Simulation summary

| compound | symmetry | case | theory | remark | result |
|---|---|---|---|---|---|
| manganese platinum telluride MnPtTe2 | Imm2, no. 44 | under biaxial strain of +3.6% in the (001) plane | PBEsol | - | near-Fermi-level density of states (DOS, window half-width ≈ 0.2 eV) 0.657 states/eV per atom; spin polarisation near the Fermi level -18.97 %; maximum atom-resolved spin moment 3.584 μ_B; average in-plane normal stress (+ tensile, − compressive) 3.227 GPa |
| ZnGeN2 | P-6m2, no. 187 | - | r²SCAN | doubtful | near-Fermi-level density of states (DOS, window half-width ≈ 0.2 eV) 0.315 states/eV per atom |
| lanthanum iron scandium oxide La2FeScO6 | P4/mmm, no. 123 | - | PBE | doubtful | near-Fermi-level density of states (DOS, window half-width ≈ 0.2 eV) 0.439 states/eV per atom; spin polarisation near the Fermi level -88.59 %; maximum atom-resolved spin moment 1.655 μ_B |
| tungsten phosphide WP | I4_1md, no. 109 | +3% [100] uniaxial strain | PBE | - | near-Fermi-level density of states (DOS, window half-width ≈ 0.2 eV) 0.522 states/eV per atom; mean carrier speed at the Fermi energy 4.888 10⁵ m/s |
| TaW3CN3 | P3m1, no. 156 | - | PBE | - | near-Fermi-level density of states (DOS, window half-width ≈ 0.2 eV) 0.379 states/eV per atom |
| WTiS2Te2 | P-6m2, no. 187 | - | PBE | - | near-Fermi-level density of states (DOS, window half-width ≈ 0.2 eV) 0.567 states/eV per atom; spin polarisation near the Fermi level 30.19 %; maximum atom-resolved spin moment 0.228 μ_B |
| Ni3SnPbS2 | R-3m | +2% biaxial strain in the (0001) plane | LDA | - | near-Fermi-level density of states (DOS, window half-width ≈ 0.2 eV) 0.506 states/eV per atom |
| tantalum tungsten molybdenum sulfide TaWMoS6 | - | ultrathin sheet | PBEsol | - | near-Fermi-level density of states (DOS, window half-width ≈ 0.2 eV) 0.339 states/eV per atom |
| TaSiC2 | R3m | - | optB88-vdW | - | near-Fermi-level density of states (DOS, window half-width ≈ 0.2 eV) 0.388 states/eV per atom; mean carrier speed at the Fermi energy 3.634 10⁵ m/s |
| HfSTe | - | ultrathin sheet, lattice fixed to that of MoSTe | r²SCAN | - | near-Fermi-level density of states (DOS, window half-width ≈ 0.2 eV) 1.009 states/eV per atom |
| tantalum aluminum fluoride TaAlF5 | Immm, no. 71 | under biaxial strain of +1.5% in the (001) plane | PBE+D3(BJ) | - | near-Fermi-level density of states (DOS, window half-width ≈ 0.2 eV) 1.068 states/eV per atom; strain energy 2.658 meV/atom; average in-plane normal stress (+ tensile, − compressive) 2.036 GPa |
| indium selenide In4Se | P-42_1c, no. 114 | lattice fixed to that of In4S | PBE | - | near-Fermi-level density of states (DOS, window half-width ≈ 0.2 eV) 0.441 states/eV per atom |
| iron phosphide Fe4P | Pm-3m, no. 221 | - | LAK | - | near-Fermi-level density of states (DOS, window half-width ≈ 0.2 eV) 0.527 states/eV per atom; spin polarisation near the Fermi level -55.10 %; maximum atom-resolved spin moment 3.435 μ_B |
| Pt2Si | P-62m | +1.2% uniaxial strain along [0001] | PBE | - | near-Fermi-level density of states (DOS, window half-width ≈ 0.2 eV) 0.213 states/eV per atom; strain energy 0.547 meV/atom; uniaxial stress σ (positive in tension) 1.188 GPa |
| NbMo | Cmmm | - | r²SCAN | - | near-Fermi-level density of states (DOS, window half-width ≈ 0.2 eV) 0.620 states/eV per atom; mean carrier speed at the Fermi energy 7.612 10⁵ m/s |
| iridium platinum silicide IrPtSi2 | P2_1/m, no. 11 | under biaxial strain of +1.5% in the (100) plane, other dimensions fixed | PBEsol | - | near-Fermi-level density of states (DOS, window half-width ≈ 0.2 eV) 0.138 states/eV per atom; strain energy 9.513 meV/atom; average in-plane normal stress (+ tensile, − compressive) 6.815 GPa |
| PbHg3Se2Te2 | R3m, no. 160 | lattice fixed to that of PbCd3Se2Te2 | PBE | - | near-Fermi-level density of states (DOS, window half-width ≈ 0.2 eV) 0.376 states/eV per atom |
| Ta-Ti-Ru-Co compound TaTiRu3Co3 | P4mm, no. 99 | - | SCAN | - | near-Fermi-level density of states (DOS, window half-width ≈ 0.2 eV) 1.106 states/eV per atom |
| W-Ni compound WNi | P4/mmm, no. 123 | under biaxial strain of +1.6% in the (001) plane, other dimensions fixed | rSCAN | - | near-Fermi-level density of states (DOS, window half-width ≈ 0.2 eV) 0.852 states/eV per atom; mean carrier speed at the Fermi energy 4.275 10⁵ m/s; strain energy 12.67 meV/atom; average in-plane normal stress (+ tensile, − compressive) 9.698 GPa |
| Se | Pm-3m, no. 221 | - | r2SCAN+rVV10 | - | near-Fermi-level density of states (DOS, window half-width ≈ 0.2 eV) 0.482 states/eV per atom; mean carrier speed at the Fermi energy 16.15 10⁵ m/s |
| CrVCN | P4/mmm, no. 123 | lattice fixed to that of CrTiCN | LAK | - | near-Fermi-level density of states (DOS, window half-width ≈ 0.2 eV) 0.503 states/eV per atom; mean carrier speed at the Fermi energy 4.161 10⁵ m/s; spin polarisation near the Fermi level -15.40 %; maximum atom-resolved spin moment 2.387 μ_B |
| Ta-Cu compound TaCu | C2/m, no. 12 | under biaxial strain of -1% in the (010) plane | PBE | - | near-Fermi-level density of states (DOS, window half-width ≈ 0.2 eV) 0.734 states/eV per atom; strain energy 2.110 meV/atom; average in-plane normal stress (+ tensile, − compressive) -2.166 GPa |
| niobium tantalum silicide NbTa3Si4 | Pmm2, no. 25 | - | LDA | - | near-Fermi-level density of states (DOS, window half-width ≈ 0.2 eV) 0.346 states/eV per atom |
| A7 Sb | - | under biaxial strain of +2.4% in the (0001) plane | PBE | doubtful | near-Fermi-level density of states (DOS, window half-width ≈ 0.2 eV) 0.062 states/eV per atom |
| ReSSe | P-6m2, no. 187 | - | LDA | - | near-Fermi-level density of states (DOS, window half-width ≈ 0.2 eV) 0.792 states/eV per atom |
| 1T-TiSe2 | - | P = 4.5 GPa | r2SCAN+rVV10 | - | near-Fermi-level density of states (DOS, window half-width ≈ 0.2 eV) 0.235 states/eV per atom; mean carrier speed at the Fermi energy 4.012 10⁵ m/s |
| SnSbCl | P3m1, no. 156 | - | PBE | doubtful | near-Fermi-level density of states (DOS, window half-width ≈ 0.2 eV) 0.189 states/eV per atom |
| InNbS2Se2 | P3m1, no. 156 | - | PBE+D3(BJ) | - | near-Fermi-level density of states (DOS, window half-width ≈ 0.2 eV) 0.887 states/eV per atom |
| Ga-Ta compound Ga2Ta3 | P4/mbm, no. 127 | lattice fixed to that of Be2Ta3 | LDA | - | near-Fermi-level density of states (DOS, window half-width ≈ 0.2 eV) 0.284 states/eV per atom |
| rock-salt ScSe | Fm-3m | +2.4% uniaxial strain along [111], other dimensions held | PBEsol | - | near-Fermi-level density of states (DOS, window half-width ≈ 0.2 eV) 0.608 states/eV per atom; mean carrier speed at the Fermi energy 6.475 10⁵ m/s; strain energy 4.332 meV/atom; uniaxial stress σ (positive in tension) 2.833 GPa |
| Pt-Ag-Cu compound PtAgCu3 | R3m, no. 160 | under biaxial strain of +2.4% in the (11-20) plane | PBE | - | near-Fermi-level density of states (DOS, window half-width ≈ 0.2 eV) 0.341 states/eV per atom; strain energy 11.82 meV/atom; average in-plane normal stress (+ tensile, − compressive) 5.630 GPa |
| zirconium tungsten molybdenum nitride ZrWMo2N4 | P2/m, no. 10 | P = 3 GPa | r²SCAN | - | near-Fermi-level density of states (DOS, window half-width ≈ 0.2 eV) 0.444 states/eV per atom |